First-principles data

transition-state theory on ωB97M-V//r²SCAN+rVV10 gives pyridine adsorbed on amorphous SiO2 with 4.1 OH per nm² (1.45 nm² cell, gas at 10 Pa) (remark: not checked against measurements; one patch of a glass that a learned potential made; the slab has a lower form) a log10 of the equilibrium fractional coverage by the intact molecule, ignoring reactions (250 °C) of -2.3.